TiNbCN (P-6m2, hexagonal); vdW-DF-C09; electronic DOS in a window of about ±0.4 eV centered on the Fermi energy: 0.483 states/eV per atom